Calculations on nitrogen substituting for oxygen in amorphous indium gallium zinc oxide (In:Ga:Zn = 4:2:3) (defect charge state 0, N forming 2.12, 2.15 and 2.20 Å bonds with In) with r²SCAN (remark: a learned potential made the glass) yield a Bader charge of that N of -1.13 e. Calculations on nitrogen substituting for oxygen in amorphous InGaZnO$_4$ generated with a cooling rate of 3 K/ps (charge 0, with N bonded to Zn at 2.02 Å, In at 2.20 Å, In at 2.20 Å, In at 2.20 Å) with r²SCAN (remark: a learned potential made the glass) yield a Bader charge of that N of -1.17 e.